compound	symmetry	system	functional	remark	result
Po2SO3	Pn-3m	-	rSCAN	doubtful: it includes the strain energy of another functional's geometry	energy of formation -0.38 eV per atom
Mg3BN3	P4/mmm	Re substitutional on Mg (4-fold site), on 1 of 24 sublattice sites	DD-PBE0	doubtful: the moment doesn't fit the electron count, so bands are partly filled on this k-mesh	calculated widest gap near the Fermi level 1.369 eV; calculated gap between filled and empty levels 0.000 eV; net spin moment of the cell 2 μB; largest spin moment on one atom 1.600 μB
strontium ruthenium antimonide SrRuSb2	P4/nmm	(100) face, film thickness 10.9 Å	DFT (r2SCAN)	-	calculated band gap 0.00 eV
tantalum vanadium nitride Ta4VN5	P-6m2	neutral O interstitial, simulation box of 40 atoms	DFT-PBEsol	-	density of states within about 0.4 eV of the Fermi level 0.136 states/eV per atom
H2V2O5	C2/m	(100) surface, 11.9 Å film	DFT-PBEsol	-	work function 5.03 eV
intermetallic Y2RuNi	P4/mmm	(110) face, film thickness 11.9 Å	hybrid DFT (HSE06)	-	calculated band gap 0.00 eV
indium gallium aluminum antimonide InGa6AlSb8	P1	-	hybrid DFT (HSE06)	-	calculated widest gap near the Fermi level 0.669 eV; calculated gap between filled and empty levels 0.669 eV
ZrPt2S2Se4	Cm	two-dimensional (2D) nanosheet, 1 layer thick	PET-MAD-S 1.6+D3(BJ) (machine-learned potential)	-	cleavage energy 0.44 J/m²
MnCr2S4	P-1	-	DFT (LDA)	-	calculated gap between filled and empty levels 0.000 eV
francium telluride Fr2Te3	Cmc21	(110) face, film thickness 20.8 Å	DFT (r2SCAN)	-	surface energy 0.14 J/m²
YHBrI	P63mc	-	HSEsol	-	calculated widest gap near the Fermi level 3.929 eV; calculated gap between filled and empty levels 3.929 eV
ordered Mn8Si0.5Ge0.5	C2/m	-	DFT (r2SCAN)	-	volume 10.7 Å³ per atom